First-principles data

HSE06 on r2SCAN geometries predicts that an In atom (bonded to 5 O; 3.59 Å from the defect) at an O vacancy (charge +2; the missing O was bonded to 2 In and 1 Ga; nearest metals Ga at 1.3 Å, In at 2.4 Å, In at 2.5 Å, Zn at 2.9 Å and In at 3.3 Å) in amorphous In-Ga-Zn-O (In:Ga:Zn = 10:1:1) (remark: such values missed their lab check, which had only other elements; a learned potential made the glass; includes a lasting rearrangement of the glass) has a quadrupole coupling constant C_Q of ¹¹⁵In of 207 MHz. r2SCAN+rVV10 predicts that the reaction Sc(C2H5)3* → Sc vacancy + Sc(C2H5)3(g) at a top Sc atom (originally bonded to 5 F) on 5-fold site on the ScF3(100) surface (A = 1.62 nm² per surface cell) (remark: not checked against measurements; includes a rearrangement of the surface; the vacancy's form may be peculiar to r2SCAN+rVV10) has an E_des of the etch product of 4.86 eV. LAK on r2SCAN geometries gives a Zn atom (bonded to 3 O and 1 H; to 4 O without the defect; 1.90 Å from the defect) at an O vacancy holding one H (charge -1; as H on metal; the missing O was bonded to 2 Ga and 1 Zn; nearest metals Ga at 1.6 Å, Zn at 2.0 Å, Ga at 2.9 Å, Zn at 3.0 Å and Zn at 3.3 Å) in amorphous oxide of Ga and Zn in the atomic ratio 1:5 (remark: such values missed their lab check; a learned potential made the glass; metals trap two of the electrons, and in HSE06 such forms are almost never as stable as charge +1) a QCC C_Q for Zn-67 of 28.4 MHz. HSE06 on r2SCAN+rVV10 geometries predicts that wurtzite Al0.75Sc0.25N with 2.08% Mg and 2.08% Si on the cation sublattice (zero pressure, single Al34Sc12SiMgN48 SQS realization, lowest switching path found with all atoms free to move independently, 48 f.u.) (remark: not checked against measurements) has a polarization reversal barrier of 71.7 meV per formula unit. HISS gives an N vacancy near the interface of SiO2 on GaN(1-100) (0.5 Å into the GaN from interface 1, at a site bonded to 3 Ga + 1 Si) (remark: one site in one model; the same calculation in HSE06 missed its lab check) a U_eff (q = -2) of 0.65 eV. PBE0-D3(BJ)//ωB97X-D3(BJ) gives the process e⁻ + PtF(C5H7O2)(g) → PtF⁺(g) + C5H7O2(g) + 2 e⁻ (acac: acetylacetonato) (remark: not checked against measurements; includes a large, rough spin-orbit shift; a ground state's spin is unsure) a reaction threshold energy from thermochemistry at 0 K of 13.68 eV. DFT-r2SCAN gives Rh migration by the vacancy mechanism in TiC [Fm-3m] (on C's site, paired with a vacancy of C, rich limits set by the pure elements or spontaneous vacancies, ignoring other compounds) (remark: this method missed its lab check; diffusion in real samples may be far faster) a Ti-rich activation energy for diffusion via equilibrium vacancies of 2.16 eV and a C-rich activation energy for diffusion via equilibrium vacancies of 2.96 eV. transition-state theory on ωB97M-V//r2SCAN+rVV10 predicts that the etch step HF(g) → F (on 1 In) + H (on 1 O) (HF splitting its H-F bond, starting over In and O) on fluorinated (111) facet of bixbyite In2O3 carrying 10.1 F per square nanometre (A = 1.78 nm² per surface cell) (remark: not checked against measurements; a higher saddle may lie on the way; the surface has many forms, and lower ones may exist) has a base-10 logarithm of the forward rate per unoccupied site in s⁻¹, from the gas at 1 Torr, 600 °C of 4.6, a log10 of the unimolecular rate constant in s⁻¹ at 25 °C, adsorbed state to transition state of 2.2, a log10 of the unimolecular rate constant in s⁻¹ at 250 °C, adsorbed state to transition state of 6.9 and a log10 of the unimolecular rate constant in s⁻¹ at 600 °C, adsorbed state to transition state of 9.3. DFT-HSE06 gives interstitial hydrogen near the interface of an Al2O3 layer on In-terminated InAs(001) (2.0 Å into the InAs from interface 2, the lower cation-terminated (001) face of InAs against Al2O3, bonded to 1 As at charge +1, bonded to 1 In at charge -1) (remark: one site in one model; one charge is only metastable; this method missed its lab check) a Fermi level position above the InAs VBM where the stable charge state changes between 0 and -1 of 0.46 eV, a (0/-1) charge transition level below the CBM of InAs of -0.21 eV, a trap energy ET − EV for the 0/-1 transition, with respect to the a-Al2O3 valence band of 2.28 eV and a trap level (0/-1) below EC of a-Al2O3 of 3.16 eV. ωB97X-D3(BJ) gives the gas-phase ligand exchange Ni(acac)2 + SiH(CH3)3 → NiH(acac) + Si(CH3)3(OC(CH3)(CHC(CH3)(O))) (acac: acetylacetonate) a Ni-H distance (new bond, first product) of 1.53 Å, a MBO of the newly formed Ni–H bond in product 1 of 0.98, a Hirshfeld stockholder charge on the first product's nickel atom of 0.32 e, a Si-O distance (new bond, second product) of 1.68 Å, a Mayer's bond order for the new silicon-oxygen bond in the second-listed product of 1.01 and a Hirshfeld atomic charge of Si in the second reaction product of 0.45 e. binary-encounter-Bethe (BEB) theory on Hartree-Fock orbitals with an ωB97M-V threshold predicts that gaseous BaH (name: barium monohydride) (remark: this method missed its lab check; too low, as an outer core shell is left out) has a peak electron-impact TICS of 9.22 Å². DFT-r2SCAN gives a defect pair of Ca incorporated on the Al sublattice and an Al-site vacancy (Ca_Al–V_Al) in corundum (aluminum oxide) (charge -2, atom: O with 1 O at 1.49 Å, 2 Al at 1.87 to 1.93 Å and 1 Ca at 2.16 Å, 1.8 Å from the defect) a ground-state partial charge on oxygen from Bader analysis of -0.87 e and a defect-induced change in the Bader charge on oxygen of 0.80 e.